Ba3Tm4O9 [R32]
functional: r2SCAN meta-GGA
one-dimensional r.m.s. amplitude of vibration of barium atoms at 0 K: 0.044 angstrom
one-dimensional r.m.s. amplitude of vibration of thulium atoms at 0 K: 0.029 angstrom
one-dimensional r.m.s. amplitude of vibration of oxygen atoms at 0 K: 0.064 angstrom

Ca3MgS4 [P4/mmm, tetragonal]
functional: r2SCAN meta-GGA
one-dimensional r.m.s. amplitude of vibration of calcium atoms at 0 K: 0.049 angstrom
one-dimensional r.m.s. amplitude of vibration of magnesium atoms at 0 K: 0.077 angstrom
one-dimensional r.m.s. amplitude of vibration of sulfur atoms at 0 K: 0.054 angstrom